HSE gives Sn<sub>2</sub>Li<sub>2</sub>Se<sub>3</sub> (P-1, No. 2) a computed maximum bandgap in the neighbourhood of the Fermi energy of 0.329 eV and a computed HOMO-LUMO energy gap ΔE<sub>HL</sub> of 0.329 eV.
HSE gives an As<sub>P</sub> (q = 0) center in ordered InP<sub>0.8</sub>As<sub>0.2</sub> (I-4, No. 82) (calculated in a cell of 30 atoms) a computed maximum bandgap in the neighbourhood of the Fermi energy of 1.264 eV and a computed HOMO-LUMO energy gap ΔE<sub>HL</sub> of 1.264 eV.
HSE predicts that Br substituting for Se in a sheet of Mo2S2SeTe (1 in 6) has a computed maximum bandgap in the neighbourhood of the Fermi energy of 0.762 eV, a computed HOMO-LUMO energy gap ΔE<sub>HL</sub> of 0.752 eV, a total magnetic moment per cell of 1 μ_B and a maximum local spin moment of 0.521 μ_B.
HSE12 gives a S<sub>Te</sub> center (site 1 of 5) in Zn<sub>2</sub>Cd<sub>5</sub>Se<sub>2</sub>Te<sub>5</sub> (R3m, No. 160) (site fraction 1/15) a computed maximum bandgap in the neighbourhood of the Fermi energy of 1.434 eV and a computed HOMO-LUMO energy gap ΔE<sub>HL</sub> of 1.434 eV.